DFT results

BaCaSc2F10 [I4/mmm] / r2SCAN / C11 179 GPa / C12 65.6 GPa / C13 77.4 GPa / C33 164 GPa / C44 36.0 GPa / C66 45.5 GPa
HfTiPt6 [P4/mmm] / r2SCAN / C11 378 GPa / C12 193 GPa / C13 193 GPa / C33 378 GPa / C44 141 GPa / C66 141 GPa